Computed values

PET-MAD-S 1.6 (machine-learned potential) run on V3Cu2 in I4/mmm, under 3 GPa finished: lowest optical phonon at the zone centre (negative if imaginary) = 150.2 cm⁻¹
PBEsol run on Al4PAs3 in R3m, -1% biaxial strain in the (0001) plane finished: calculated band gap = 1.2 eV
PBEsol run on FrK3Br4 in Cmmm finished: bulk modulus = 14 GPa
r2SCAN+D3(BJ) run on RbCsMgBr4 in I4mm (remark: doubtful: it includes the strain energy of another functional's geometry) finished: formation energy = -2.1 eV/atom
HSE06 run on Ir3Si2Al in P4/mmm finished: lowest optical phonon at the zone centre (negative if imaginary) = 15.66 cm⁻¹
HSE06 run on BSiPN4 in R3 finished: calculated smallest direct gap = 6.107 eV
OFR2 run on YScV2O8 in I-4 finished: energy of mixing from ScVO4 and YVO4 in the I41/a structure = 11.27 meV/atom
r2SCAN+rVV10 run on BaNiF6 (barium hexafluoronickelate(IV)) in R-3m finished: calculated smallest direct gap = 2.100 eV